{"compound": "cubic AuGa12Y4", "space_group": "Im-3m", "system": "gold-197 Mössbauer spectra", "method": "r2SCAN", "Au Mössbauer ΔEQ [mm/s]": 0.00}
{"compound": "cubic AuRb", "space_group": "Pm-3m", "system": "gold-197 Mössbauer spectra", "method": "r2SCAN", "Au Mössbauer ΔEQ [mm/s]": 0.00}
{"compound": "cubic AuMgRhSc", "space_group": "F-43m", "system": "gold-197 Mössbauer spectra", "method": "r2SCAN", "Au Mössbauer ΔEQ [mm/s]": 0.00}
{"compound": "cubic AlAuNb6", "space_group": "Pm-3", "system": "gold-197 Mössbauer spectra", "method": "r2SCAN", "Au Mössbauer ΔEQ [mm/s]": 0.00}